DFT results

Crystal  Symmetry  Case  Functional  Remark  Result
adsorbed layer of Cl atoms on Al-terminated Ni2Al3(10-11)  -  surface cell area 1.21 nm²  rev-vdW-DF2  not checked against measurements  average formation energy per adsorbate at a coverage of 0.8 nm⁻², relative to gas-phase Cl2 -2.93 eV; average formation energy per adsorbate at a coverage of 4.1 nm⁻², relative to gas-phase Cl2 -2.78 eV; average formation energy per adsorbate at a coverage of 5.8 nm⁻², relative to gas-phase Cl2 -2.64 eV; average formation energy per adsorbate at a coverage of 8.3 nm⁻², relative to gas-phase Cl2 -2.48 eV; average formation energy per adsorbate at a coverage of 9.9 nm⁻², relative to gas-phase Cl2 -2.38 eV; average formation energy per adsorbate at a coverage of 10.8 nm⁻², relative to gas-phase Cl2 -2.27 eV
amorphous oxide of In and Ga in the atomic ratio 1:5  -  Ga atom (bonded to 5 O; 3.71 Å from the defect) at interstitial H (charge -1; as H on metal; nearest metals Ga at 1.7 Å, In at 1.8 Å, Ga at 2.3 Å, In at 2.8 Å and Ga at 3.6 Å)  LAK on r2SCAN geometries  such values missed their lab check; a learned potential made the glass; usually not the lowest form at this charge  nuclear quadrupole coupling constant C_Q of ⁷¹Ga 19.7 MHz
monoclinic HfO2  P21/c  La on Hf's site next to interstitial Cu, net spin 1 μB at charge -1 and 0 μB at charge -2  HSE  one charge is never the lowest (negative U); the host also self-traps holes; such values missed their lab check  photoluminescence linewidth at 0 K for recombination of a valence-band hole with the defect in charge state -2 0.50 eV
the reaction Ir(hfac)(CO)2* + H* → Ir(CO)2* + Hhfac* on Ir(211) precovered with 5.5 H per nm²  -  1.82 nm² cell, Hhfac: hexafluoroacetylacetone (enol), hfac: hexafluoroacetylacetonate  rev-vdW-DF2  this method missed its lab check on clean surfaces' barriers; the clean surface's value is doubtful; the clean surface's cell may differ in width  E_TS(covered) − E_TS(clean), both relative to the gas phase 1.10 eV
BAs  F-43m  Au on B's site at the As core of the 30° Shockley partial, Burgers vector 1/6⟨112⟩, line along ⟨110⟩, glide plane (111), core structure: glide set, with its core atoms paired along the line, one defect per 13.5 Å of line  r²SCAN  this method missed its lab check in Si  defect–dislocation binding energy at E_F = E_V + 0.11 eV, positive for attraction 2.14 eV; defect–dislocation binding energy at E_F = E_V + 0.7 eV, positive for attraction 2.04 eV
low-density amorphous structure of InGaZnO4 at 5.53 grams per cubic centimetre  -  H atom (neighbours Zn at 1.64 Å (which has 2 O), In at 2.01 Å (4 O); nearest O at 2.74 and 2.80 Å) at an O vacancy holding one H (charge 0; as H on metal; the missing O was bonded to 1 In and 2 Zn; nearest metals Zn at 1.5 Å, Zn at 2.2 Å, In at 2.3 Å, Ga at 3.0 Å and Zn at 3.4 Å)  r²SCAN  a learned potential made the glass; it may ionize in a larger cell; this form is never the stable one in HSE06  s-like net spin within the atom's PAW radius 0.037 electrons
fifth transition state in the aqueous cleavage of the Si-O bond of SiF3-OHf(OH)3 (a cluster model of a silicate of Hf) by HF  -  3 further explicit waters, etchant at 1 mol/L, associative path; at this point: Si-O breaks  B3LYP-D4/C-PCM  -  Si–O(leaving group) distance 2.748 Å; magnitude of the unstable-mode frequency 76 1/cm
vitreous Ta2O5  -  one Ne atom, lowest-energy site in one cell, centered 2.6 Å from the nearest atom of the pristine glass, shortest contact Ne–O 2.66 Å  rev-vdW-DF2 on r2SCAN+rVV10 geometries  not checked against measurements; a learned potential made the glass  ΔE_sol (free gas → dissolved state, negative if exothermic) 0.00 eV
water attack on the Si-H bond of the SiH(GeH3)2-H cluster (model for SiGe), aided by NH3, in aqueous solution  -  explicit solvation by 3 further H2O, 1 mol dm⁻³ etchant, by an associative mechanism  r2SCAN-D4/SMD//B3LYP-D4  this method missed its lab check; the change with temperature is unreliable; rough, as its top isn't a saddle  log10 of the per-bond transition state theory rate in s⁻¹ at 80 °C in 1 M etchant -2.4
otherwise H-covered Si(001)-2×1  -  band of the symmetric Ge-H stretch of GeH2 bonded to two Ge (one mode per cell) at the reacting site after the step Ge2H6(g) → Ge2H5* + H* (at the two atoms of one dimer (bare Si and bare Ge)), 2.4 nm² cell  rev-vdW-DF2  not checked against measurements; the product may have lower forms  per-cell infrared absorption intensity for light polarized normal to the surface 16 km/mol
perovskite-phase BaTiO3 with 2 erbium substituted for titanium and 1 oxygen vacancy for every 8 formula units  -  most stable arrangement identified, P1 cell fully relaxed at 0 GPa  GGA-PBEsol  not checked against measurements  lowest Γ-point optical phonon frequency (39-atom cell, no LO-TO splitting) 76 1/cm; highest Γ-point optical phonon frequency (39-atom cell, without LO-TO splitting) 824 1/cm
MoBr4 adsorbed on Si-terminated tetragonal MoSi2(112) precovered with 5.6 I per nm²  -  1.24 nm² cell  rev-vdW-DF2  the surface itself rearranges; the layer rearranges into a higher form than its reference, and a lower one may exist; the search may have missed a lower arrangement of the layer  smallest bond length between Mo of the adsorbate and Si of the surface 2.44 Å; shortest molybdenum-molybdenum bond from adsorbate to surface 3.31 Å; smallest bond length between Br of the adsorbate and Si of the surface 2.46 Å; maximum Mo-Br bond length within the adsorbate 2.65 Å
c-BN  -  vacancy–C defect pair (Vac_B–C_N), charge 0, spin 1, about C3v symmetry, nucleus: B with 4 N at 1.56 Å, 2.89 Å from the atom with the most spin, mean of 3 alike  PBEsol on HSE06 geometries  -  isotropic component of the boron-11 hyperfine interaction -1.02 MHz; axial part b of the boron-11 hyperfine tensor (where A∥ = a + 2b) 0.34 MHz; e²qQ/h for ¹¹B 0.01 MHz; net unpaired spin inside the atomic Voronoi polyhedron -0.001 electrons
Au  Fm-3m, #225  Co on Au's site at the top of the slip by 1/6[11-2] on (111)  r²SCAN  not checked against measurements  segregation energy at the site closest to the fault plane (negative = bound) 0.053 eV; E_seg at the most stable site near the fault, negative for binding 0.001 eV; change in fault energy per 1% of sites, estimated for a dilute random solid solution 0.8 mJ/m²
second transition state in the aqueous cleavage of the Si-H bond of SiH-H on an edge of a ten-atom cage cut from silicon and capped with H, as on a (100) face (a cluster model of silicon) by OH⁻ with N(CH3)4⁺  -  3 further explicit waters, etchant at 1 mol/L, its parts already together, associative path; at this point: Si-H breaks  ωB97M-V/SMD//B3LYP-D4  -  Wiberg bond order between the central Si and the leaving H 0.14; IAO atomic charge at the Si centre 0.69 e; IAO charge on the leaving H -0.47 e
H_i near the m-ZrO2(001)/a-SiO2 interface  -  on the a-SiO2 side, 0.7 Å from interface 1, bonds: 1 O at charge +1, 1 Si at charge -1  TASK  one site in one model; its depth differs with its charge; the same calculation in HSE06 missed its lab check  U_eff (q = 0) -4.02 eV